First-principles data

## Al2BAs3 [Imm2]
DFT-PBEsol results
remark: doubtful
static dielectric constant: 12.2

## InGa4P2As3 [Imm2]
DFT-r2SCAN results
mean electron effective mass: 0.07 electron masses

## Mg4SiGeO8 [F-43m], -1.5% isotropic strain within the (001) plane
DFT-HSE06 results
theoretical smallest direct gap: 6.163 eV
energy relative to the unstrained cell: 5.133 meV/atom
mean in-plane stress, positive in tension: -5.590 GPa

## TcMnF6 [Fm-3m], (111)-layered antiferromagnetic order
DFT-r2SCAN results
largest spin moment on one atom: 4.543 μB

## PbTlI3 [Cmcm], +3.6% isotropic strain within the (001) plane
DFT-r2SCAN results
mean electron effective mass: 0.42 electron masses

## GaPt6Ta [P4/mmm]
DFT-r2SCAN results
elastic constant C33: 346.9 GPa
elastic constant C44: 105.3 GPa
Poisson's ratio (Hill average): 0.335
longitudinal speed of sound in a polycrystal: 4.450 km/s
transverse speed of sound in a polycrystal: 2.217 km/s
elastic Debye temperature: 297.9 K

## Dy2IrRu3Si4 [C222]
DFT-PBEsol results
lattice constant a: 5.819 Å
lattice constant b: 9.590 Å
lattice constant c: 5.819 Å
density: 9.540 g/cm³
mean distance to the nearest neighbour: 2.513 Å

## Ti2VSnSe8 [P3m1], on the lattice of W2VSnSe8
TM results
net magnetic moment: 0.09 μB per atom

## cinnabar-type HgSe, [11-20]–[1-100] shear strain: +1.2%
GW (G0W0 from HSE06) results
onset of strong absorption (10 per μm): 2.909 eV
reflectance at 589 nm: 29.97 %
refractive index at 589 nm: 3.413
extinction coefficient at 589 nm: 0.140
refractive index at 193 nm: 1.472
extinction coefficient at 193 nm: 2.132
experiment: unstrained HgSe (F-43m): refractive index = 3.46 (at 589 nm)

## USb2 [P4/nmm], [110] axis strained uniaxially by +1.5%
DFT-PBEsol results
net magnetic moment: 0.00 μB per atom

## BeP2 [P21/c]
mBJ results
remark: doubtful
mean electron effective mass: 0.51 electron masses

## ZrAl2BaO6 [P4/mmm]
rigid-ion Morse (force field) results
volume: 10.6 Å³ per atom